Computed values

Task: estimate the r2SCAN ΔSCF on r2SCAN+rVV10 geometries result for a surface Pd atom (bonded to 9 Pd, and to F of the adsorbate; level with the adsorbate-free surface's top heavy atom; one of 3 alike) beside reacted NF3 (split into F2N (on Pd) and F (on Pd)) on clean Pd(111) surface (adsorption density 0.95 nm⁻²) (remark: its lab check passed, but had no case like this; other products may be lower).
Answer: core-level Pd 3d5/2 binding energy (from the Fermi level, calibrated to one measured line) 334.86 eV, core-level Pd 3d5/2 binding-energy shift (relative to the substrate's own line) -0.23 eV, initial-state part of the Pd 3d5/2 shift (relative to the substrate's own line) -0.23 eV and final-state (screening) part of the Pd 3d5/2 shift (relative to the substrate's own line) 0.00 eV